## hafnium aluminum nitride (Hf<sub>3</sub>AlN) (Cmcm, no. 63), substitutional Ag impurity at the Hf site (Ag<sub>Hf</sub>) (14-fold site), 1/18 substitution
PBEsol results
electronic DOS in a window of about ±0.4 eV centered on the Fermi energy: 0.537 states/eV per atom

## niobium copper silicide (Nb<sub>2</sub>Cu<sub>3</sub>Si) (P6<sub>3</sub>/mmc, no. 194), substitutional Ta impurity at the Nb site (Ta<sub>Nb</sub>), 1/12 substitution
r2SCAN results
electronic DOS in a window of about ±0.4 eV centered on the Fermi energy: 0.895 states/eV per atom